compound & case & method & remark & result \\
\hline
substitutional N on the Si site at the type-A CoSi$_2$/Si(111) interface & 1.95 × 10¹⁴ atoms per square centimeter & DFT-r2SCAN & another sort of site lies lower; an idealized interface; this method failed its lab check & shift of the electron barrier (doped less clean) 0.10 eV \\
interface between LaPb$_3$ and InGaP$_2$(110) & - & DFT-r2SCAN & - & interface energy 0.09 J/m² \\